First-principles data

optB86b-vdW on r²SCAN geometries gives vacancy-assisted vanadium migration in orthorhombic MoN (molybdenum mononitride) (Pnma) (substituting for Mo, with an Mo vacancy partner, cell setting b < c < a) (remark: the same calculation in r2SCAN missed its lab check; the perfect host can distort, which makes this less sure) an activation energy of diffusion at a fixed vacancy concentration of 2.55 eV. RPBE on r²SCAN geometries predicts that vacancy-assisted tantalum migration in cubic RuAl (ruthenium aluminide) (Pm-3m) (from substitutional Ta on the Ru sublattice plus an Ru vacancy, the most stable pair having Ta on an Al site) (remark: the same calculation in r2SCAN missed its lab check; an upper bound) has an activation energy of diffusion at a fixed vacancy concentration of 1.92 eV. RPBE on r²SCAN geometries gives vacancy-assisted tantalum migration in trigonal Al3 Ni2 (P-3m1) (replacing nickel, with a nickel-site vacancy as its partner) (remark: the same calculation in r2SCAN missed its lab check; may not be converged with the cell's size; an upper bound) an activation energy of diffusion at a fixed vacancy concentration of 0.82 eV. PBEsol on r²SCAN geometries gives vacancy-assisted nickel migration in orthorhombic RhSi (rhodium silicide) (Pnma) (at a Rh lattice site with a paired Rh vacancy, cell axes ordered b < a < c) (remark: the same calculation in r2SCAN missed its lab check) an activation energy of diffusion at a fixed vacancy concentration of 2.59 eV.